We ran r2SCAN on the (001) face of In$_3$Ru (P4$_2$/mnm) (terminated by a half layer of In over In and, on the other side, terminated by a half layer of In over RuIn) and found that its γ$_{avg}$ is 1.32 J/m2 and its average tensile surface stress (τ$_{11}$ + τ$_{22}$)/2 is 0.7 N/m.